[DFT-r2SCAN] Hf3Ru4Ge (Pmmm), Si substituting for Ge, 1 in 4: DOS near E_F (about ±0.4 eV) = 0.216 states/eV per atom
[HSE12s] Chevrel-phase SrMo₆Se₈, P_Se (3-fold site), 1 in 16: DOS near E_F (about ±0.4 eV) = 0.293 states/eV per atom
[AM05] TiMoSe₂Te₂ (P3m1, #156), S_Se (site 4 of 4), 1 in 12: DOS near E_F (about ±0.4 eV) = 0.507 states/eV per atom
[r²SCAN+SOC] SrLaAg₂Ge₂ (P-3m1, #164): DOS near E_F (about ±0.4 eV) = 0.580 states/eV per atom
[vdW-DF-C09] VMn₃Te₈ (R-3m, #166): DOS near E_F (about ±0.4 eV) = 0.540 states/eV per atom, spin polarisation in the vicinity of the Fermi level = 37.22 %, largest on-site spin moment = 3.221 μ_B
[r²SCAN+rVV10+SOC] LaRhGa (P4/nmm), Ge substituting for Ga, 1 in 8: DOS near E_F (about ±0.4 eV) = 0.645 states/eV per atom
[DFT (LDA)] AgInSn (F-43m) (remark: doubtful): DOS near E_F (about ±0.4 eV) = 0.360 states/eV per atom
[DFT-PBEsol] Zr₅Ti₅Ge₆ (Amm2, #38), Al_Ge (site 1 of 4), 1 in 12: DOS near E_F (about ±0.4 eV) = 0.637 states/eV per atom